Simulation summary

According to rev-vdW-DF2//r2SCAN+rVV10, the reaction C4H4N* + H2O → pyrrole + OH* at a full inhibitor layer of pyrrole (bound by pyrrole → C4H4N* + ½ H2; 4.0 per nm²) on bare Cu(111) (1.48 nm² cell) (remark: r2SCAN+rVV10 missed its lab check on layers' densities and losses; other bonds change too) has a reaction energy between isolated reactants and isolated products of 0.56 eV and a byproduct desorption energy, E_des of 0.89 eV. At the HSE06-D3(BJ)//r2SCAN+rVV10 level, the reaction H* + H* → H2(g) (recombinative desorption) at neighbouring atoms of two dimers in one row (Ge-H and Ge-H) on otherwise clean 2×1 surface of fully strained Ge0.875Sn0.125(001) on Ge, in-plane strain −1.9% (surface supercell of 2.56 nm²) (remark: not checked against measurements; a state with two lone dangling bonds may have a lower, spin-polarized form; one random arrangement of the alloy) shows a ΔE_rxn (separated products) of 1.00 eV, a surface reaction energy excluding product desorption of 0.90 eV and an E_des (product) of 0.10 eV. According to RPBE//rev-vdW-DF2, the reaction Ru(cyclo[C(CHCH3)CHCHCHCHCH])(CH2CHCHCH2)* → Ru(CH2CHCHCH2)* + cyclo[C(CHCH3)CHCHCHCHCH]* on Ru(0001) (remark: this method puts whole depositions too far uphill) has a ΔE_rxn (species adsorbed separately) of -0.73 eV. At the rev-vdW-DF2 level, the bond-breaking step that turns adsorbed Rh(C2H5)F2 into adsorbed Rh(C2H5)F plus fluorine adatom on Al/Rh-terminated RhAl(110) (remark: this method puts whole depositions too far uphill) shows a ΔE_rxn (species adsorbed separately) of -0.09 eV. At the rev-vdW-DF2//r2SCAN+rVV10 level, the reaction [S]* + HfCl4 → Cl* + [S]HfCl3* at a full inhibitor layer of butanethiol (bound by BuSH → C4H9* + S* + ½ H2; 2.7 per nm²) on clean W(110) (supercell area of 1.48 nm²) (remark: not checked against measurements) shows an energy change of reaction from isolated reactants to adsorbed products of -0.50 eV and a reaction energy between isolated reactants and isolated products of 4.00 eV. At the HSE06-D3(BJ)//r2SCAN+rVV10 level, the reaction Ru(EtCp)2 → C14H17Ru* + H* (by C-H scission; Ru(EtCp)2 = bis(ethylcyclopentadienyl)ruthenium) at a full inhibitor layer of aniline (bound by aniline + OH* → C6H6N* + H2O; 3.6 per nm²) on Co native oxide surface model: wurtzite CoO(0001), 5.7 OH/nm², all bridging (supercell area of 1.40 nm²) (remark: not checked against measurements; other bonds change too) shows an energy change of reaction from isolated reactants to adsorbed products of 0.46 eV. At the r2SCAN+rVV10 level, the reaction O-H* + MoCl5 → O-MoCl4* + HCl at a full inhibitor layer of aniline (bound by aniline + OH* → C6H6N* + H2O; 4.2 per nm²), less one molecule per cell, on amorphous HfO2 with 6.7×10¹⁴ OH/cm² (supercell area of 1.19 nm²) (remark: not checked against measurements; one patch of a glass that a learned potential made; other bonds change too) shows an energy change of reaction from isolated reactants to adsorbed products of -1.29 eV and a reaction energy between isolated reactants and isolated products of -1.58 eV. At the optB88-vdW//rev-vdW-DF2 level, the reaction Ni(cyclo[CCHCHCHCH])(CH2CHCH2)* → Ni(CH2CHCH2)* + cyclo[CCHCHCHCH]* on Ni-terminated δ-Ni2Si(100) (axes b < a < c) (remark: this method puts whole depositions too far uphill) shows a ΔE_rxn (species adsorbed separately) of 0.44 eV.